Calculated properties

LaSc(BH4)6 (P-31c, No. 163) by r²SCANh → average H2 desorption energy for complete release 0.35 eV per molecule, total mass fraction releasable as H2 8.86 %
InBH4 (Cmcm, No. 63) by r2SCAN (remark: the crystal is unstable) → average H2 desorption energy for complete release -0.02 eV per molecule
Mg3Rh2H12 (R3) by r2SCAN → average H2 desorption energy for complete release 0.55 eV per molecule, total mass fraction releasable as H2 4.16 %
CeSc(BH4)6 (Fm-3, No. 202) by r²SCANh → average H2 desorption energy for complete release 0.34 eV per molecule, total mass fraction releasable as H2 8.83 %
MgBeH4 (Cmcm, No. 63) by r²SCANh → average H2 desorption energy for complete release 0.56 eV per molecule, total mass fraction releasable as H2 10.80 %
VCrH4 (P4/mmm) by r2SCAN → average H2 desorption energy for complete release 0.48 eV per molecule, total mass fraction releasable as H2 3.77 %
LiFeAlH6 (P312, No. 149) by r2SCAN → average H2 desorption energy for complete release 0.49 eV per molecule, total mass fraction releasable as H2 6.31 %
Li5(B2H7)2(BH4)3 (P21/c), species: H2, start: crystal by r2SCAN (remark: the crystal is unstable) → average H2 desorption energy for complete release 0.61 eV per molecule